First-principles data

Nb-site vanadium (site 2 of 3) in N₄Nb₃Ta [No. 25] (16.7% V) was studied in DFT-r2SCAN, where its unit-cell parameter a equals 2.946 Å, its unit cell dimension b equals 5.544 Å, its c lattice constant equals 5.103 Å, its ⟨d⟩ from the doped site to its 6 NNs equals 2.173 Å and its relative change in mean atomic volume equals -2.214 %.

BaCu₂O₂ [No. 141] was studied in DFT-HSE06, where its calculated widest gap in the density of states around EF equals 2.608 eV and its calculated electronic gap between occupied and empty levels equals 2.608 eV.

The (010) facet of Fe₂Nb₂O₇ [No. 12] (8.1 Å film) was studied in DFT-HSE06 (remark: doubtful: this k-mesh is coarse for a metal), where its ionization potential (IP) equals 6.17 eV.

Within DFT-r2SCAN, Si substituting for Ge in HfGe [Fm-3m] (1 in 16) is found to have an energy of substitution of 0.17 eV.

The (10-11) facet of Sn₄Ti₇ [No. 166] (9.5 Å film) was studied in DFT-r2SCAN, where its WF equals 3.79 eV.

Within DFT-PBEsol, AlGeTa₄ [No. 97] is found to have a second-order elastic constant C33 of 344.3 GPa, a second-order elastic constant C44 of 144.0 GPa, a νH of 0.267, a longitudinal sound velocity vl (polycrystalline) of 5.073 km s⁻¹, a transverse acoustic velocity vT in polycrystalline form of 2.859 km s⁻¹ and an elastic-constant Debye temperature TD of 371.2 K.

Within DFT-r2SCAN, the (110) surface of IrRh3 [Pmmm] (6.6 Å film) is found to have a mean distance to the closest neighbouring atom of 2.633 Å, a slab thickness between the outermost nuclei of 4.319 Å and a shortest nearest-neighbor distance of 2.612 Å.

Hg₃Mg₆S₂Te₈Zn [No. 8] was studied in PET-MAD-S 1.6+D3(BJ) (machine-learned potential), where its maximum zone-centre vibrational frequency of the computational cell equals 374.0 cm-1 and its alloy formation enthalpy from the R3m parent compounds Mg₃Zn₂STe₄ and Mg₃Hg₂STe₄ equals 1.528 meV/atom.

Within optB88-vdW, Sr-site Y (site 1 of 2) in Ba₇CaSr₄ [No. 164] (1 in 16) (remark: doubtful: it includes the strain energy of another functional's geometry) is found to have an energy of substitution of 1.13 eV.

Si-site In in Hf₄N₂Si [No. 63] (1 in 4) was studied in DFT-PBEsol, where its density of states within about 0.4 eV of the Fermi energy equals 0.383 states/eV per atom.

Al₇Zn₂ [No. 162] was studied in HISS, where its calculated Eg equals 0.00 eV.

Within DFT-PBEsol, the (11-20) facet of AlGa₂Ni₄Y [No. 166] (4.0 Å film) is found to have a WF of 4.37 eV.

CsH₂KPd [No. 107] was studied in DFT-PBEsol, where its calculated widest gap in the density of states around EF equals 1.103 eV and its calculated electronic gap between occupied and empty levels equals 1.103 eV.

Ni2CuAl4 [R-3m] was studied in DFT (LDA), where its density of states within about 0.2 eV of the Fermi energy equals 0.344 states/eV per atom.

Within DFT-r2SCAN, Hf-site Ti (site 1 of 2) in hafnium indium carbide (Hf₂InC) [No. 160] (1 in 14) is found to have an energy of substitution of 0.15 eV.

Within revTPSS, O₄SiSn [No. 47] is found to have a me* of 0.24 m_e.

Br₆GaRb [No. 1] was studied in DFT-HSE06, where its calculated widest gap in the density of states around EF equals 3.408 eV and its calculated electronic gap between occupied and empty levels equals 3.408 eV.

Within DFT-PBEsol, neutral antisite Ga on the Ni sublattice in Ga₅NiU [No. 123] (28-atom cell) (remark: not the ground state) is found to have a mean radial displacement of the defect's first coordination shell (positive outward) of 0.107 Å and a maximum host-atom displacement of 0.109 Å.

The (010) surface of Sr2CoReO6 [P21/c] (8.3 Å film) was studied in DFT-r2SCAN (remark: not the ground state; doubtful), where its surface energy σ equals 1.27 J m⁻².

Within DFT-r2SCAN, Ba₈Pd₂Pt₃ [No. 12] is found to have a unit-cell parameter a of 14.90 Å, a unit cell dimension b of 9.150 Å and a c lattice constant of 7.749 Å.

P-site S in rock-salt scandium phosphide (1 in 27) was studied in SevenNet-0 (machine-learned potential), where its energy of substitution equals -1.13 eV.

Within DFT-PBEsol, the neutral Pd self-interstitial in Ag₅Ba₆Pd [No. 12] (36-atom cell, from the pure elements) is found to have a formation enthalpy of -0.15 eV.

AgCu6 [Immm] was studied in vdW-DF3-opt1, where its calculated Eg equals 0.00 eV.

Within DFT-r2SCAN, the (100) facet of Sb₃Y₂Zr [No. 139] (8.5 Å film) is found to have a surface energy σ of 1.05 J m⁻².

Within rVV10, Al substituting for Sb (site 2 of 2) in hexagonal GeSb4Te7 [P-3m1] (1 in 16) is found to have an energy of substitution of -0.33 eV.

Within DFT-PBEsol, CaPd2In7 [I4/mmm] is found to have a second-order elastic constant C33 of 108.1 GPa, a second-order elastic constant C44 of 25.23 GPa, a νH of 0.315, a longitudinal sound velocity vl (polycrystalline) of 3.672 km s⁻¹, a transverse acoustic velocity vT in polycrystalline form of 1.907 km s⁻¹ and an elastic-constant Debye temperature TD of 224.6 K.

AlCoIrPt [No. 99] was studied in HISS, where its magnetic moment per atom equals 0.64 μB per atom.

Within mBEEF, the (010) facet of wolframite-type scandium niobate [No. 13] (5.7 Å film) is found to have a CBM depth below vacuum of 3.86 eV.

A sheet of Hf₃S₄Se₄Ti [No. 6] (1 layer) was studied in rVV10, where its CBM depth below vacuum equals 5.47 eV.

The (010) facet of N₃NbZr₃ [No. 63] (9.0 Å film) was studied in DFT-HSE06, where its calculated Eg equals 0.00 eV.

Within DFT-HSE06, FeCu2Al4 [I4/mmm] is found to have a calculated Eg of 0.00 eV.

Ga-site Si (site 1 of 2) in Ga₄GeN₆Zn [No. 8] (1 in 12) was studied in DFT-HSE06 (remark: doubtful: it includes the strain energy of another functional's geometry), where its energy of substitution equals 0.85 eV.